Cu4AgSb (space group F-43m, no. 216) was studied in r2SCAN, where its main component Vzz of the EFG tensor at Cu equals -5.97 ×10²¹ V/m², its copper electric field gradient (EFG) asymmetry parameter equals 0.00, its size of the Cu NMR quadrupolar coupling CQ equals 31.7 MHz, its frequency of the uppermost Cu NQR line equals 15.9 MHz, its main component Vzz of the EFG tensor at Ag equals 0.00 ×10²¹ V/m² and its main component Vzz of the EFG tensor at Sb equals 0.00 ×10²¹ V/m². Within r2SCAN, SrPd7Bi2P2 (space group C2/m, no. 12) is found to have a real relative permittivity (n² − k²) at 633 nm of -0.28 and an ε2 at 633 nm of 16.